Relaxed structures from a DFT study of Sc on In's site in In3AlAs4 (P-43m)

They can include metastable forms and reference structures, such as a clean host or a free molecule. Learned potentials proposed many of the starting structures, and made any amorphous part.

A periodic cell (Al6As24In17Sc), relaxed in r2SCAN+rVV10:
48
Lattice="-5.9727 -5.9727 5.9727 -5.9727 5.9727 5.9727 -5.9727 0 -11.9455" pbc="T T T"
In -8.941 -0.008 -8.956
As -7.37 1.416 -7.396
In -8.968 -3 -5.975
In -8.948 2.974 -5.971
Al -5.983 -0.018 -5.948
As -13.34 -1.419 -4.564
As -10.55 -4.551 -4.545
As -7.415 -1.446 -4.527
As -10.511 1.431 -4.542
As -4.545 1.427 -4.534
Sc -11.947 -2.977 -2.979
In -5.976 -2.982 -2.966
In -8.963 -0.002 -2.975
In -2.985 -0.004 -2.987
In -11.942 2.991 -2.986
As -16.471 -1.442 -1.444
As -10.543 -1.413 -1.408
As -4.539 -1.426 -1.422
As -13.375 1.432 -1.429
As -7.397 1.427 -1.427
As -10.518 4.54 -1.417
In -8.967 -2.981 0.005
Al -11.941 0.025 0.024
Al -5.964 0.004 0.005
In -8.957 2.98 -0.001
As -13.374 -1.425 1.433
As -7.398 -1.427 1.429
As -4.524 1.43 1.429
As -7.403 4.544 1.423
As -10.513 1.447 1.452
In -11.945 -2.984 2.99
In -5.967 -2.987 2.983
In -14.946 -0.005 2.981
In -8.956 -0.003 2.986
In -5.962 2.992 2.966
As -7.397 -4.547 4.534
As -10.516 -1.424 4.544
As -4.541 -1.426 4.54
As -13.389 1.429 4.544
As -7.398 1.446 4.521
In -8.948 -2.981 5.964
Al -11.953 0.004 5.971
Al -5.972 0.024 5.95
In -8.957 2.979 5.969
Al -5.962 5.955 5.951
As -10.513 1.426 7.399
As -7.397 4.536 7.39
In -8.947 -0.005 8.945

A periodic cell (Al6As24In17Sc, charge +2), relaxed in r2SCAN+rVV10:
48
Lattice="-5.9727 -5.9727 5.9727 -5.9727 5.9727 5.9727 -5.9727 0 -11.9455" pbc="T T T"
As -6.873 1.184 -7.916
In -8.753 -2.748 -6.127
Al -5.777 -0.072 -6.048
In -9.167 3.23 -5.819
As -10.486 1.393 -4.563
As -4.511 1.433 -4.56
As -7.33 -1.32 -4.533
As -11.068 -4.764 -4.011
In -5.955 -2.936 -2.964
Sc -11.97 -2.553 -2.96
In -2.985 -0.008 -2.987
In -11.943 2.959 -2.986
In -5.944 2.962 -2.988
In -8.892 0.073 -2.942
As -4.531 -1.407 -1.413
As -13.403 1.393 -1.409
As -7.311 1.424 -1.396
As -10.404 4.359 -1.402
As -10.423 -1.301 -1.325
In -8.916 -2.996 0.012
Al -5.929 -0.015 0.047
Al -0.197 -0.063 0.084
Al -11.889 0.084 0.054
In -8.876 2.876 0.076
As -13.319 -1.415 1.42
As -7.384 -1.436 1.444
As -7.413 4.562 1.415
As -4.527 1.444 1.48
As -10.506 1.456 1.513
In -2.978 -0.086 2.933
In -5.999 -3.014 2.986
In -14.949 -0.072 3.037
In -8.958 -0.044 2.986
In -5.984 3.038 2.965
As -10.534 -1.432 4.53
As -13.39 1.445 4.492
As -7.406 1.456 4.458
As -7.433 -4.539 4.56
As -4.602 -1.424 4.562
Al -11.993 -0.015 5.929
Al -6.028 0.085 5.923
In -9.038 2.877 5.89
In -9.004 -2.995 5.957
As -7.49 -1.307 7.298
As -10.602 1.425 7.363
As -7.511 4.355 7.375
In -9.024 0.072 8.91
As -10.593 -1.309 10.507

A periodic cell (Al6As24In17Sc, charge -2), relaxed in r2SCAN+rVV10:
48
Lattice="-5.9727 -5.9727 5.9727 -5.9727 5.9727 5.9727 -5.9727 0 -11.9455" pbc="T T T"
In -8.624 0.466 -9.272
As -7.277 1.418 -7.19
In -9.062 -2.92 -6.048
In -8.893 2.993 -5.908
Al -5.995 -0.096 -5.822
As -10.555 -4.58 -4.621
As -13.182 -1.153 -4.635
As -10.537 1.489 -4.573
As -7.489 -1.502 -4.479
As -4.609 1.408 -4.439
Sc -12.302 -3.161 -3.222
In -9.127 -0.065 -2.987
In -11.996 3.002 -2.984
In -3.01 0.024 -2.921
As -10.727 -1.571 -1.529
As -7.525 1.382 -1.484
As -4.602 -1.458 -1.422
As -13.409 1.451 -1.402
As -10.552 4.531 -1.389
In -9.114 -3.024 -0.016
Al -6.179 -0.095 -0.041
Al -11.96 -0.038 -0.015
In -8.985 2.948 0.025
As -4.773 1.337 1.302
As -7.552 -1.505 1.439
As -7.467 4.586 1.414
As -13.347 -1.411 1.526
As -10.544 1.38 1.454
In -5.994 2.994 2.867
In -5.932 -2.87 3.004
In -14.989 0.021 2.993
In -11.994 2.925 3.006
In -11.91 -2.948 3.146
In -9.05 -0.079 3.079
As -4.35 -1.219 4.325
As -7.43 1.493 4.442
As -7.289 -4.573 4.49
As -13.429 1.409 4.583
As -10.366 -1.581 4.791
Al -5.862 0.132 5.765
Al -11.932 -0.042 5.948
In -8.977 2.964 5.968
In -8.553 -3.33 6.459
As -7.357 4.54 7.306
As -10.574 1.459 7.395
In -8.912 0.061 8.865
As -10.38 -1.527 10.379
Al -11.829 -0.108 11.8

A periodic cell (Al6As24In17Sc, charge -2, atomic moments summing to 0.9 μB), relaxed in r2SCAN+rVV10:
48
Lattice="-5.9727 -5.9727 5.9727 -5.9727 5.9727 5.9727 -5.9727 0 -11.9455" pbc="T T T"
In -8.936 -0.027 -8.967
As -7.399 1.323 -7.338
In -9.002 -3.033 -5.965
Al -11.924 0.023 -5.992
In -8.916 2.997 -6.026
Al -5.975 -0.072 -5.917
As -10.486 1.454 -4.572
As -10.618 -4.513 -4.529
As -13.25 -1.456 -4.545
As -7.432 -1.48 -4.512
As -4.545 1.413 -4.54
In -8.968 0.007 -2.982
In -2.984 -0.008 -2.989
In -11.933 2.966 -2.985
Sc -11.988 -3.017 -2.859
In -5.997 -2.992 -2.938
As -10.54 -1.379 -1.403
As -4.555 -1.415 -1.415
As -13.388 1.426 -1.431
As -7.38 1.447 -1.435
As -10.511 4.534 -1.417
In -8.987 -2.984 -0.035
Al -11.95 0.038 0.018
Al -5.971 0.02 0.007
In -8.957 2.98 0.002
As -13.37 -1.418 1.427
As -7.42 -1.418 1.407
As -4.514 1.429 1.432
As -7.39 4.547 1.422
As -10.529 1.459 1.462
In -14.987 0.014 2.928
In -11.917 -2.955 2.984
In -5.982 -2.964 2.976
In -8.953 0.018 2.976
In -5.949 2.996 2.967
As -7.406 -4.544 4.536
As -4.542 -1.428 4.539
As -13.409 1.397 4.541
As -7.386 1.446 4.52
As -10.499 -1.4 4.566
In -8.916 -2.952 5.998
Al -11.948 0.019 5.973
In -8.957 2.987 5.956
As -10.526 1.449 7.397
As -7.383 4.527 7.378
In -8.909 -0.027 8.881
As -10.491 -1.421 10.482
Al -11.928 -0.007 11.915

A periodic cell (Al6As24In17Sc, charge -4), relaxed in r2SCAN+rVV10:
48
Lattice="-5.9727 -5.9727 5.9727 -5.9727 5.9727 5.9727 -5.9727 0 -11.9455" pbc="T T T"
In -8.938 -0.101 -8.901
As -7.323 1.095 -7.304
In -9.107 -3.033 -5.942
Al -11.852 0.093 -5.933
Al -6.052 -0.266 -5.799
As -10.265 1.657 -4.823
As -10.692 -4.523 -4.478
As -13.192 -1.423 -4.515
As -4.641 1.301 -4.467
As -7.554 -1.575 -4.364
In -11.828 2.885 -3.086
In -2.968 0.003 -2.963
In -9.034 0.183 -3.032
In -14.801 -0.056 -2.934
In -6.005 -2.984 -2.798
Sc -11.951 -2.94 -2.614
As -7.323 1.444 -1.417
As -13.378 1.545 -1.378
As -10.519 4.45 -1.374
As -4.52 -1.387 -1.347
As -10.579 -1.027 -1.341
In -9.733 -3.562 -0.756
In -14.137 -2.369 -0.711
Al -0.039 0.022 -0.012
In -8.89 2.97 0.009
Al -5.996 -0.012 0.109
Al -11.953 0.228 0.17
As -7.596 -1.571 1.18
As -4.476 1.433 1.485
As -7.349 4.543 1.461
As -13.345 -1.286 1.565
As -10.457 1.579 1.588
In -6.076 -2.909 2.848
In -8.855 -0.055 2.905
In -11.907 -2.941 3.006
In -5.923 2.996 3.029
In -15.044 0.083 3.069
As -7.405 -4.495 4.518
As -4.641 -1.457 4.519
As -7.379 1.413 4.526
As -10.426 -1.417 4.569
As -13.307 1.365 4.687
In -8.872 -2.93 6.035
Al -11.837 -0.013 6.033
In -8.956 2.944 5.969
As -7.396 4.501 7.389
As -10.454 1.418 7.475
As -10.556 -1.377 10.542

A periodic cell (Al6As24In17Sc, charge -3, atomic moments summing to 0.5 μB), relaxed in r2SCAN+rVV10:
48
Lattice="-5.9727 -5.9727 5.9727 -5.9727 5.9727 5.9727 -5.9727 0 -11.9455" pbc="T T T"
In -8.595 0.494 -9.284
As -7.265 1.389 -7.152
In -9.106 -2.942 -6.047
In -8.867 3.004 -5.912
Al -5.985 -0.132 -5.8
As -13.131 -1.124 -4.663
As -10.625 -4.552 -4.598
As -10.531 1.513 -4.583
As -7.503 -1.535 -4.48
As -4.61 1.373 -4.42
Sc -12.354 -3.13 -3.17
In -9.128 -0.062 -3.003
In -11.995 2.996 -2.975
In -2.985 0.015 -2.897
As -10.723 -1.571 -1.537
As -7.534 1.391 -1.495
As -4.622 -1.453 -1.425
As -13.419 1.448 -1.394
As -10.543 4.529 -1.393
In -9.144 -3.054 -0.024
Al -6.214 -0.108 -0.048
Al -11.949 -0.029 -0.023
In -8.988 2.955 0.03
As -4.782 1.291 1.277
As -7.57 -1.533 1.425
As -7.452 4.58 1.423
As -13.327 -1.4 1.528
As -10.544 1.378 1.459
In -5.958 2.971 2.845
In -5.927 -2.852 3.014
In -15.005 0.044 2.956
In -12.003 2.913 3.015
In -11.892 -2.941 3.148
In -9.047 -0.097 3.069
As -4.332 -1.198 4.308
As -7.433 1.498 4.419
As -7.293 -4.551 4.519
As -13.439 1.392 4.586
As -10.358 -1.576 4.812
Al -5.842 0.164 5.736
Al -11.932 -0.038 5.956
In -8.979 2.976 5.954
In -8.555 -3.3 6.511
As -7.355 4.53 7.3
As -10.572 1.471 7.399
In -8.892 0.051 8.838
As -10.372 -1.525 10.369
Al -11.825 -0.108 11.802

A periodic cell (Al6As24In17Sc, charge -1, atomic moments summing to 0.5 μB), relaxed in r2SCAN+rVV10:
48
Lattice="-5.9727 -5.9727 5.9727 -5.9727 5.9727 5.9727 -5.9727 0 -11.9455" pbc="T T T"
In -8.923 -0.028 -8.943
As -7.372 1.387 -7.369
In -8.993 -3.011 -5.964
In -8.933 2.974 -5.98
Al -5.984 -0.043 -5.937
As -13.33 -1.405 -4.573
As -10.585 -4.536 -4.541
As -7.424 -1.462 -4.518
As -10.502 1.44 -4.546
As -4.541 1.414 -4.54
Sc -11.969 -2.974 -2.951
In -8.96 0.001 -2.963
In -2.978 0.001 -2.985
In -11.939 2.975 -2.977
In -5.988 -2.989 -2.95
As -10.54 -1.399 -1.408
As -4.545 -1.415 -1.423
As -13.385 1.434 -1.418
As -7.384 1.442 -1.425
As -10.514 4.536 -1.42
In -8.984 -2.986 -0.022
Al -11.935 0.034 0.022
Al -5.963 0.009 0.009
In -8.959 2.982 -0.002
As -13.361 -1.425 1.43
As -7.412 -1.428 1.418
As -4.504 1.41 1.431
As -7.398 4.543 1.427
As -10.519 1.455 1.458
In -14.966 0.004 2.943
In -11.929 -2.975 2.98
In -5.976 -2.974 2.983
In -8.958 -0.003 2.983
In -5.943 2.987 2.954
As -7.391 -4.548 4.538
As -4.554 -1.424 4.542
As -13.402 1.408 4.542
As -7.397 1.455 4.508
As -10.511 -1.421 4.555
Al -5.975 0.041 5.947
Al -5.948 5.947 5.948
In -8.933 -2.974 5.981
Al -11.956 0.005 5.971
In -8.958 2.987 5.962
As -10.525 1.442 7.397
As -7.386 4.52 7.384
In -8.94 0.001 8.924
As -10.49 -1.441 10.491

A periodic cell (Al12As48In35Sc), relaxed in r2SCAN+rVV10:
96
Lattice="5.9727 11.9455 5.9727 5.9727 5.9727 -11.9455 -5.9727 11.9455 -5.9727" pbc="T T T"
As 1.398 19.34 -16.498
As 1.427 16.488 -13.373
As 4.535 19.348 -13.377
As 4.537 25.316 -13.374
In 2.996 8.964 -11.944
Al 0.003 11.942 -11.943
In -2.984 14.928 -11.943
In 2.987 14.932 -11.947
Al -0.002 17.902 -11.928
Al 5.965 17.921 -11.946
In 2.977 20.91 -11.947
Al 5.969 23.888 -11.947
As 4.575 10.522 -10.525
As 1.435 13.369 -10.517
As -1.425 16.475 -10.504
As 4.542 16.491 -10.516
As 1.427 19.345 -10.511
As 7.395 19.347 -10.517
As 4.54 22.463 -10.517
In 2.996 5.977 -8.953
In 0.005 8.96 -8.958
Sc 5.974 8.958 -8.959
In 2.998 11.943 -8.965
In 8.947 11.943 -8.953
In 0.007 14.922 -8.951
In 5.971 14.935 -8.959
In 2.986 17.918 -8.955
In 5.971 20.905 -8.957
In 2.985 23.894 -8.955
In 5.973 26.876 -8.96
As 4.576 7.394 -7.394
As 1.436 10.518 -7.401
As 7.369 10.523 -7.393
As -1.429 13.368 -7.4
As 4.544 13.378 -7.397
As 1.427 16.488 -7.396
As 7.401 16.491 -7.401
As 4.545 19.347 -7.398
As 1.428 22.462 -7.399
As 7.407 22.463 -7.4
As 4.548 25.318 -7.398
Al 0.004 5.976 -5.971
In 2.997 8.954 -5.976
Al 0.003 11.944 -5.973
Al 5.976 11.961 -5.956
In -2.993 14.922 -5.972
In 2.988 14.934 -5.969
In 8.957 14.932 -5.971
Al -0.006 17.913 -5.972
Al 5.977 17.919 -5.971
In 2.985 20.904 -5.971
As 1.433 7.404 -4.545
As -1.431 10.519 -4.549
As 4.544 10.52 -4.541
As 1.426 13.376 -4.544
As 7.4 13.386 -4.53
As -1.438 16.488 -4.545
As 4.546 16.495 -4.542
As 10.519 16.489 -4.547
As 1.424 19.342 -4.549
As 7.407 19.348 -4.542
As 4.547 22.46 -4.545
In -2.985 5.975 -2.991
In 2.988 5.971 -2.987
In 0.003 8.967 -2.992
In 5.97 8.959 -2.984
In -2.995 11.947 -2.995
In 2.986 11.95 -2.986
In -0.007 14.932 -2.988
In 5.97 14.942 -2.977
In 2.984 17.92 -2.986
In -0.009 20.895 -2.996
In 2.985 23.888 -2.989
As 1.427 4.544 -1.429
As -1.429 7.412 -1.44
As 4.541 7.401 -1.427
As 1.424 10.524 -1.429
As 4.543 13.377 -1.425
As 1.424 16.489 -1.43
As 7.407 16.495 -1.423
As 4.548 19.345 -1.43
As 1.426 22.447 -1.444
Al -0.002 5.987 -0.015
In 2.982 8.961 -0.003
Al 5.971 11.944 -0.001
In 2.982 14.933 0.001
In 2.986 20.901 -0.005
Al 0.005 23.874 -0.017
As 1.426 7.405 1.427
As 4.541 10.517 1.424
As 7.399 13.371 1.427
As 4.545 16.491 1.424
As 1.425 19.345 1.424
In 2.983 11.946 2.984
In 5.973 14.932 2.984
As 4.545 13.371 4.539

A periodic cell (Al6As24In17Sc), relaxed in HSE06:
48
Lattice="-5.9727 -5.9727 5.9727 -5.9727 5.9727 5.9727 -5.9727 0 -11.9455" pbc="T T T"
In -8.941 -0.008 -8.956
As -7.37 1.416 -7.396
In -8.968 -3 -5.975
In -8.948 2.974 -5.971
Al -5.983 -0.018 -5.948
As -13.34 -1.419 -4.564
As -10.55 -4.551 -4.545
As -7.415 -1.446 -4.527
As -10.511 1.431 -4.542
As -4.545 1.427 -4.534
Sc -11.947 -2.977 -2.979
In -5.976 -2.982 -2.966
In -8.963 -0.002 -2.975
In -2.985 -0.004 -2.987
In -11.942 2.991 -2.986
As -16.471 -1.442 -1.444
As -10.543 -1.413 -1.408
As -4.539 -1.426 -1.422
As -13.375 1.432 -1.429
As -7.397 1.427 -1.427
As -10.518 4.54 -1.417
In -8.967 -2.981 0.005
Al -11.941 0.025 0.024
Al -5.964 0.004 0.005
In -8.957 2.98 -0.001
As -13.374 -1.425 1.433
As -7.398 -1.427 1.429
As -4.524 1.43 1.429
As -7.403 4.544 1.423
As -10.513 1.447 1.452
In -11.945 -2.984 2.99
In -5.967 -2.987 2.983
In -14.946 -0.005 2.981
In -8.956 -0.003 2.986
In -5.962 2.992 2.966
As -7.397 -4.547 4.534
As -10.516 -1.424 4.544
As -4.541 -1.426 4.54
As -13.389 1.429 4.544
As -7.398 1.446 4.521
In -8.948 -2.981 5.964
Al -11.953 0.004 5.971
Al -5.972 0.024 5.95
In -8.957 2.979 5.969
Al -5.962 5.955 5.951
As -10.513 1.426 7.399
As -7.397 4.536 7.39
In -8.947 -0.005 8.945

A periodic cell (Al6As24In17Sc, charge +2), relaxed in HSE06:
48
Lattice="-5.9727 -5.9727 5.9727 -5.9727 5.9727 5.9727 -5.9727 0 -11.9455" pbc="T T T"
As -6.832 1.135 -7.973
In -8.682 -2.674 -6.2
Al -5.758 -0.066 -6.052
In -9.238 3.306 -5.744
As -10.484 1.396 -4.554
As -4.501 1.445 -4.567
As -7.309 -1.31 -4.529
As -11.101 -4.824 -3.962
In -5.951 -2.958 -2.974
Sc -11.958 -2.585 -2.972
In -2.986 -0.002 -2.987
In -11.942 2.95 -2.986
In -5.943 2.96 -2.992
In -8.89 0.067 -2.943
As -4.533 -1.417 -1.428
As -13.404 1.397 -1.419
As -7.313 1.422 -1.404
As -10.399 4.338 -1.391
As -10.434 -1.307 -1.339
In -8.914 -2.973 0.014
Al -5.925 -0.015 0.037
Al -11.893 0.083 0.048
Al -0.219 -0.061 0.086
In -8.867 2.871 0.08
As -13.328 -1.4 1.435
As -7.377 -1.431 1.449
As -7.412 4.553 1.43
As -10.499 1.444 1.506
As -4.526 1.456 1.464
In -2.985 -0.079 2.895
In -6.001 -3.016 2.992
In -8.959 -0.049 2.986
In -5.99 3.016 2.974
In -14.942 -0.07 3.079
As -10.541 -1.428 4.526
As -4.593 -1.408 4.548
As -7.414 1.443 4.466
As -13.391 1.457 4.508
As -7.444 -4.528 4.567
Al -11.996 -0.015 5.938
Al -6.026 0.082 5.93
In -9.047 2.871 5.888
In -9.005 -2.973 5.956
As -7.485 -1.31 7.314
As -10.603 1.424 7.373
As -7.519 4.335 7.367
In -9.029 0.07 8.915
As -10.615 -1.302 10.503

A periodic cell (Al6As24In17Sc, charge -2), relaxed in HSE06:
48
Lattice="-5.9727 -5.9727 5.9727 -5.9727 5.9727 5.9727 -5.9727 0 -11.9455" pbc="T T T"
In -8.619 0.457 -9.274
As -7.286 1.409 -7.194
In -9.064 -2.919 -6.046
In -8.899 2.994 -5.923
Al -5.989 -0.089 -5.823
As -10.551 -4.574 -4.611
As -13.198 -1.163 -4.631
As -10.532 1.485 -4.571
As -7.487 -1.5 -4.478
As -4.604 1.419 -4.44
Sc -12.306 -3.161 -3.213
In -9.126 -0.07 -2.981
In -11.988 2.999 -2.983
In -3.009 0.018 -2.928
As -10.732 -1.571 -1.53
As -7.521 1.389 -1.49
As -4.602 -1.455 -1.421
As -13.412 1.457 -1.406
As -10.547 4.536 -1.394
In -9.114 -3.01 -0.018
Al -6.173 -0.085 -0.038
Al -11.958 -0.032 -0.019
In -8.985 2.953 0.02
As -4.76 1.344 1.307
As -7.546 -1.501 1.444
As -7.458 4.585 1.41
As -13.348 -1.419 1.51
As -10.541 1.387 1.454
In -5.995 2.989 2.875
In -5.931 -2.872 3.007
In -14.982 0.017 2.987
In -11.992 2.928 3.009
In -11.909 -2.939 3.142
In -9.056 -0.082 3.079
As -4.354 -1.228 4.328
As -7.432 1.483 4.447
As -7.294 -4.577 4.483
As -13.437 1.416 4.583
As -10.366 -1.587 4.786
Al -5.866 0.117 5.777
Al -11.928 -0.04 5.935
In -8.981 2.962 5.966
In -8.54 -3.34 6.459
As -7.359 4.532 7.311
As -10.574 1.457 7.399
In -8.918 0.057 8.872
As -10.397 -1.517 10.384
Al -11.837 -0.096 11.815

A periodic cell (Al6As24In17Sc, charge -4), relaxed in HSE06:
48
Lattice="-5.9727 -5.9727 5.9727 -5.9727 5.9727 5.9727 -5.9727 0 -11.9455" pbc="T T T"
In -8.943 -0.1 -8.9
As -7.33 1.097 -7.305
In -9.099 -3.028 -5.925
Al -11.852 0.094 -5.912
Al -6.04 -0.256 -5.813
As -10.27 1.672 -4.824
As -10.691 -4.52 -4.475
As -13.196 -1.43 -4.513
As -4.644 1.306 -4.457
As -13.362 4.502 -4.545
As -7.546 -1.554 -4.364
In -11.83 2.874 -3.083
In -2.972 0.001 -2.959
In -9.054 0.183 -3.038
In -14.803 -0.06 -2.942
In -6.005 -2.983 -2.809
Sc -11.953 -2.942 -2.612
As -7.333 1.432 -1.422
As -13.392 1.543 -1.384
As -10.511 4.447 -1.389
As -4.527 -1.389 -1.342
As -10.567 -1.045 -1.333
In -9.75 -3.583 -0.758
In -14.135 -2.369 -0.716
In -8.894 2.963 0.008
Al -5.998 -0.007 0.121
Al -11.954 0.218 0.154
As -7.588 -1.575 1.182
As -4.467 1.44 1.482
As -7.355 4.544 1.458
As -13.342 -1.293 1.559
As -10.456 1.563 1.583
In -6.069 -2.895 2.854
In -8.838 -0.054 2.904
In -11.914 -2.94 3.011
In -5.924 2.995 3.026
In -15.039 0.08 3.058
As -7.402 -4.488 4.513
As -4.636 -1.457 4.54
As -7.372 1.418 4.537
As -10.42 -1.414 4.56
As -13.314 1.369 4.678
Al -6.009 -5.948 5.961
In -8.868 -2.925 6.035
Al -11.841 -0.01 6.027
In -8.951 2.949 5.979
As -10.461 1.425 7.477
As -10.554 -1.376 10.537

A periodic cell (Al6As24In17Sc, charge -3, net moment 1 μB), relaxed in HSE06:
48
Lattice="-5.9727 -5.9727 5.9727 -5.9727 5.9727 5.9727 -5.9727 0 -11.9455" pbc="T T T"
In -8.577 0.495 -9.298
As -7.296 1.363 -7.156
In -9.108 -2.944 -6.036
In -8.886 2.997 -5.944
Al -5.976 -0.112 -5.806
As -13.184 -1.145 -4.661
As -10.616 -4.55 -4.586
As -10.534 1.506 -4.577
As -7.496 -1.526 -4.482
As -4.599 1.397 -4.419
Sc -12.344 -3.122 -3.141
In -9.122 -0.063 -3.003
In -11.995 2.992 -2.979
In -2.984 0.003 -2.916
As -10.716 -1.547 -1.524
As -7.524 1.391 -1.499
As -4.608 -1.456 -1.422
As -13.422 1.458 -1.396
As -10.538 4.531 -1.403
In -9.137 -3.025 -0.022
Al -6.191 -0.092 -0.042
Al -11.949 -0.018 -0.014
In -8.987 2.956 0.015
As -4.756 1.315 1.282
As -7.556 -1.517 1.435
As -7.449 4.572 1.409
As -13.34 -1.419 1.505
As -10.54 1.396 1.464
In -15.001 0.035 2.946
In -5.959 2.972 2.854
In -5.934 -2.867 3.02
In -12.004 2.924 3.02
In -11.904 -2.932 3.14
In -9.053 -0.092 3.074
As -4.342 -1.224 4.314
As -7.429 1.49 4.426
As -7.305 -4.563 4.505
As -13.455 1.404 4.579
As -10.367 -1.582 4.792
Al -5.857 0.129 5.76
Al -11.933 -0.035 5.933
In -8.979 2.962 5.961
In -8.499 -3.337 6.527
As -7.355 4.523 7.304
As -10.581 1.466 7.403
In -8.898 0.051 8.847
As -10.391 -1.51 10.368
Al -11.828 -0.086 11.818

A periodic cell (Al6As24In17Sc, charge -1, net moment 1 μB), relaxed in HSE06:
48
Lattice="-5.9727 -5.9727 5.9727 -5.9727 5.9727 5.9727 -5.9727 0 -11.9455" pbc="T T T"
In -8.929 -0.025 -8.931
As -7.377 1.378 -7.371
In -8.996 -3.015 -5.953
In -8.93 2.963 -5.989
Al -5.996 -0.045 -5.936
As -13.335 -1.398 -4.572
As -10.567 -4.561 -4.547
As -7.43 -1.462 -4.507
As -10.506 1.443 -4.545
As -4.54 1.418 -4.544
Sc -11.96 -2.979 -2.958
In -8.97 0 -2.959
In -2.981 0.003 -2.986
In -11.943 2.979 -2.98
In -5.994 -2.986 -2.945
As -10.539 -1.386 -1.4
As -4.539 -1.423 -1.421
As -13.387 1.442 -1.42
As -7.384 1.441 -1.433
As -10.515 4.536 -1.421
In -8.988 -2.972 -0.023
Al -17.883 -0.031 -0.03
Al -11.93 0.042 0.026
Al -5.961 0.01 0.008
In -8.958 2.981 -0.005
As -13.359 -1.434 1.422
As -7.408 -1.43 1.422
As -4.498 1.416 1.427
As -7.401 4.544 1.424
As -10.515 1.467 1.47
In -14.962 -0.009 2.939
In -5.939 2.989 2.949
In -11.931 -2.979 2.978
In -5.981 -2.977 2.991
In -8.955 0.001 2.983
As -7.398 -4.551 4.542
As -10.508 -1.426 4.547
As -4.554 -1.433 4.548
As -13.412 1.411 4.542
As -7.395 1.466 4.5
Al -5.984 0.04 5.947
In -8.924 -2.965 5.985
Al -11.954 0.008 5.967
In -8.955 2.982 5.97
As -10.529 1.445 7.402
As -7.391 4.531 7.39
In -8.934 0.003 8.917
As -10.48 -1.448 10.479

A periodic cell (Al6As24In17Sc), relaxed in DD-RSH-CAM:
48
Lattice="-5.9727 -5.9727 5.9727 -5.9727 5.9727 5.9727 -5.9727 0 -11.9455" pbc="T T T"
In -8.941 -0.008 -8.956
As -7.37 1.416 -7.396
In -8.968 -3 -5.975
In -8.948 2.974 -5.971
Al -5.983 -0.018 -5.948
As -13.34 -1.419 -4.564
As -10.55 -4.551 -4.545
As -7.415 -1.446 -4.527
As -10.511 1.431 -4.542
As -4.545 1.427 -4.534
Sc -11.947 -2.977 -2.979
In -5.976 -2.982 -2.966
In -8.963 -0.002 -2.975
In -2.985 -0.004 -2.987
In -11.942 2.991 -2.986
As -16.471 -1.442 -1.444
As -10.543 -1.413 -1.408
As -4.539 -1.426 -1.422
As -13.375 1.432 -1.429
As -7.397 1.427 -1.427
As -10.518 4.54 -1.417
In -8.967 -2.981 0.005
Al -11.941 0.025 0.024
Al -5.964 0.004 0.005
In -8.957 2.98 -0.001
As -13.374 -1.425 1.433
As -7.398 -1.427 1.429
As -4.524 1.43 1.429
As -7.403 4.544 1.423
As -10.513 1.447 1.452
In -11.945 -2.984 2.99
In -5.967 -2.987 2.983
In -14.946 -0.005 2.981
In -8.956 -0.003 2.986
In -5.962 2.992 2.966
As -7.397 -4.547 4.534
As -10.516 -1.424 4.544
As -4.541 -1.426 4.54
As -13.389 1.429 4.544
As -7.398 1.446 4.521
In -8.948 -2.981 5.964
Al -11.953 0.004 5.971
Al -5.972 0.024 5.95
In -8.957 2.979 5.969
Al -5.962 5.955 5.951
As -10.513 1.426 7.399
As -7.397 4.536 7.39
In -8.947 -0.005 8.945

A periodic cell (Al6As24In17Sc, charge +2), relaxed in DD-RSH-CAM with forces of up to 0.13 eV/Å left:
48
Lattice="-5.9727 -5.9727 5.9727 -5.9727 5.9727 5.9727 -5.9727 0 -11.9455" pbc="T T T"
As -6.861 1.174 -7.932
In -8.737 -2.732 -6.137
Al -5.773 -0.068 -6.052
In -9.181 3.246 -5.809
As -10.481 1.39 -4.564
As -4.514 1.436 -4.567
As -7.322 -1.311 -4.533
As -11.079 -4.779 -3.995
In -5.957 -2.942 -2.969
Sc -11.967 -2.561 -2.963
In -2.986 -0.001 -2.987
In -11.943 2.949 -2.986
In -5.942 2.964 -2.989
In -8.891 0.069 -2.94
As -4.531 -1.41 -1.419
As -13.407 1.39 -1.409
As -7.308 1.421 -1.398
As -10.406 4.357 -1.404
As -10.433 -1.303 -1.329
In -8.918 -2.991 0.009
Al -5.926 -0.016 0.042
Al -0.201 -0.06 0.088
Al -11.892 0.086 0.051
In -8.874 2.876 0.073
As -13.32 -1.411 1.417
As -7.381 -1.433 1.439
As -7.413 4.56 1.421
As -4.529 1.444 1.474
As -10.505 1.452 1.51
In -2.983 -0.082 2.925
In -6.001 -3.012 2.988
In -14.944 -0.069 3.045
In -8.958 -0.047 2.986
In -5.982 3.031 2.969
As -10.537 -1.43 4.534
As -13.387 1.445 4.498
As -7.406 1.451 4.461
As -7.431 -4.537 4.566
As -4.602 -1.42 4.565
Al -11.996 -0.017 5.933
Al -6.026 0.086 5.927
In -9.039 2.875 5.894
In -9.002 -2.99 5.961
As -7.482 -1.309 7.303
As -10.608 1.422 7.367
As -7.51 4.354 7.377
In -9.026 0.069 8.909
As -10.601 -1.301 10.507
